Q: What does HSE06 (relaxed in HSE06) give for a water interstitial (H2O or 2 OH) in amorphous In-Ga-Zn oxide of atomic ratio In:Ga:Zn = 1:1:2 (at a site beside a void where it rests at charge 0 as two hydroxyls, with O bonded to Ga at 1.91 Å, In at 2.13 Å, and O bonded to Zn at 1.98 Å, In at 2.21 Å) (remark: a learned potential made the glass; not checked against measurements, and a related check on crystals missed; one site in one model; includes a lasting rearrangement of the glass)?
A: The energy of two hydroxyls relative to the intact molecule is -0.27 eV.